Calculated properties

With DFT-PBEsol, we obtain for a single Cu adatom on one layer of pseudomorphic Pd on Cu(111) (remark: the same calculation in r2SCAN+rVV10 missed its lab check on metal adatoms; the adatom is metastable, as it's lower once it enters or rearranges the surface; the adatom is partly embedded, or the surface buckles under it; the added element's arrangement is assumed) an adsorption energy from the free atom (negative if bound) of -2.986 eV.